Simulation summary

ωB97X-D3(BJ) gives gaseous Ta(NEtMe)2⁻ (triplet, anion of: bis(ethylmethylamido)tantalum) (remark: a ground state's spin is unsure) a zero-point energy of 5.947 eV.
ωB97X-D3(BJ) predicts that gaseous InBr2 (name: indium dibromide) has a zero-point energy of 0.035 eV.
ωB97X-D3(BJ) gives gaseous GaMe(SH)⁺ (singlet, cation of: methyl(sulfanyl)gallium) a zero-point energy of 1.237 eV, a lowest harmonic wavenumber of 54 cm-1 and a highest harmonic wavenumber of 3179 cm-1.
ωB97X-D3(BJ) predicts that gaseous Cu(acac)(CO)⁻ (doublet, anion of: (acetylacetonato)(carbonyl)copper) (remark: the ion is at best metastable) has a zero-point energy of 3.215 eV.
ωB97X-D3(BJ) predicts that gaseous Si(NMe2)2(NEtMe) (name: bis(dimethylamido)(ethylmethylamido)silicon) has a zero-point energy of 7.575 eV.
ωB97X-D3(BJ) predicts that gaseous Ru(PF3)2⁻ (doublet, anion of: bis(trifluorophosphine)ruthenium) has a zero-point energy of 0.531 eV.
ωB97X-D3(BJ) gives gaseous TaF5(OH2) (name: aquapentafluorotantalum) a zero-point energy of 0.999 eV.
ωB97X-D3(BJ) predicts that gaseous iPr-amd⁻ (singlet, anion of: the neutral radical of the N,N'-diisopropylacetamidinato ligand) has a zero-point energy of 6.564 eV.
ωB97X-D3(BJ) gives gaseous ReO⁺ (quintet, cation of: rhenium monoxide) (remark: a ground state's spin is unsure) a zero-point energy of 0.066 eV and a harmonic wavenumber of 1065 cm-1.
ωB97X-D3(BJ) gives gaseous SbBr2⁻ (triplet, anion of: antimony dibromide) (remark: a ground state's spin is unsure) a zero-point energy of 0.023 eV.
ωB97X-D3(BJ) gives gaseous (CH2SiH3)2⁺ (doublet, cation of: 1,4-disilabutane) a zero-point energy of 2.852 eV.
ωB97X-D3(BJ) predicts that gaseous WEtF5⁻ (doublet, anion of: ethylpentafluorotungsten) has a zero-point energy of 2.034 eV.